Simulation summary

## YNi4GaAl2 (R-3m), (11-20) surface, 6.0 Å film
PBEsol results
surface formation energy: 1.75 J m⁻²

## Al2BP2As (I-4m2), (100) surface, 3.6 Å film
r2SCAN+D4+SOC results
surface formation energy: 0.77 J m⁻²

## Rh5Ni (110) (P4/mmm), 7.5 Å film
PBEsol results
surface formation energy: 2.83 J m⁻²

## Al2O3 (C2/c), (010) surface, 8.6 Å film
PET-MAD-S 1.6+D3(BJ) (machine-learned potential) results
surface formation energy: 1.97 J m⁻²
measured: Al2O3 (phase not stated): mean surface energy 0.905 J/m² (polycrystal)

## B2 uranium arsenide (110), 14.6 Å film
HSEsol results
remark: doubtful: it includes the strain energy of another functional's geometry
surface formation energy: 0.97 J m⁻²

## Fe4PtNi3 (11-20) (R3m), 3.8 Å film
EAM (force field) results
surface formation energy: 2.07 J m⁻²

## Ag2H2F5 (010) (Immm), 7.2 Å film
r2SCAN+SOC results
remark: doubtful: it includes the strain energy of another functional's geometry
surface formation energy: 0.18 J m⁻²

## Be2HgZnSe4 (Cm), (010) surface, 9.7 Å film
r²SCAN results
surface formation energy: 0.25 J m⁻²